First-principles data

r2SCAN+D3(BJ) predicts that Ag₃Ga₃S₃Te₂Se [P31m] has an enthalpy of formation of -0.16 eV atom⁻¹. vdW-DF2 predicts that Sc₃Ru₃Ge₂Si [P6̄2m] (remark: doubtful: it includes the strain energy of another functional's geometry) has an enthalpy of formation of -0.70 eV atom⁻¹. DFT-LDA predicts that MgIr₄Zn₂Ga [P4/mmm] (remark: doubtful: it includes the strain energy of another functional's geometry) has an enthalpy of formation of -0.26 eV atom⁻¹. SCAN+rVV10 predicts that MgLu₂SiO₆ [R3̄] has an enthalpy of formation of -3.50 eV atom⁻¹. SCAN+rVV10 predicts that NaTiSe₂ [I4̄m2] has an enthalpy of formation of -1.12 eV atom⁻¹. r2SCAN+SOC predicts that MgSc₃Pd₂ [P4/mmm] has an enthalpy of formation of -0.63 eV atom⁻¹. BLYP gives NbCu₃ [P6₃/mmc] (remark: doubtful: it includes the strain energy of another functional's geometry) an enthalpy of formation of 0.19 eV atom⁻¹. GGA-PBEsol predicts that WS2O [P6/mmm] has an enthalpy of formation of -0.78 eV atom⁻¹.